Calculated properties

* Sc2GaAl2N5 (No. 166): PET-MAD-S 1.6 (machine-learned potential) bulk modulus B0 232 GPa
* YZrCu2In2 (No. 187): PBEsol bulk modulus B0 93 GPa
* LiCd2GaO4 (I-42m): MACE-MPA-0 (machine-learned potential) bulk modulus B0 78 GPa
* K2AgOI (No. 123): PBEsol bulk modulus B0 30 GPa